RPBE//rev-vdW-DF2 run on reaction TiCpCl3* → Ti(cyclo[CCHCHCHCH])Cl3* + H* on Si-terminated C54-TiSi2(111) precovered with 8.8 Si per nm², 1.36 nm² cell (remark: the barrier may be far too high, as the top wasn't joined to the reactant; no saddle, as the path falls straight to the products) finished: E_max(proposed path) − E(gas-phase reactant) = 1.70 eV